Computed values

| Formula | Symmetry | System | Method | Cell volume per atom [Å^3/atom] |
|---|---|---|---|---|
| triclinic C₁₂H₃₆Cl₁₂O₆S₆Tc₃ | No. 2 | under an applied pressure of 3 GPa | r2SCAN+rVV10 | 11.3 |
| PtPd3 | Cmmm | - | MS0 | 14.5 |